- m-HfO$_{2}$, defect pair of an aluminum substitutional on hafnium and a niobium substitutional on hafnium, charge -1, spin 1/2, about C1 symmetry, nucleus: Hf with 7 O at 2.04 to 2.26 Å, 3.47 Å from the atom with the most spin: HSE06 hybrid DFT (remark: hardly checked against measurements for such a metal; the isotropic part lacks core polarization) ¹⁷⁷Hf Fermi contact hyperfine interaction 5.93 MHz, axial part (A∥ − A$_{iso}$)/2 of the ¹⁷⁷Hf hyperfine tensor -0.16 MHz